Calculated properties

ZrHf4Co [P4/mmm]
functional: r²SCAN+rVV10
formation enthalpy: 0.0 eV/atom